Simulation summary

| compound | symmetry | case | functional | remark | result |
|---|---|---|---|---|---|
| MoSi2 (moly disilicide) | I4/mmm | Ti diffusing by the vacancy mechanism, occupying the Mo lattice site, associated with a missing Mo atom | r2SCAN | a structure wasn't relaxed in its final electronic state | net Bader charge of the Ti atom in the transition state 1.16 e; local magnetic moment on Ti in the transition state 0.0 μB; saddle-point relaxation volume 7.1 Å³; shortest Ti–Si separation in the transition-state geometry 2.51 angstrom; shortest Ti–Mo separation in the transition-state geometry 3.22 angstrom |
| Ir(111), with a quarter layer of O in fcc hollows (2×2) | - | F atom (bonded to Ir of the surface; one of 2 alike) of reacted SF4 (split into F2OS (with O from the slab, on Ir) and 2 × F (on Ir)), coverage 0.98 per nm² | PBEsol ΔSCF on r²SCAN+rVV10 geometries | not checked against measurements; other products may be lower | F 1s CLS w.r.t. site-averaged S-bound F in SF4(g) (adsorbate-free surface WF added) -6.10 eV |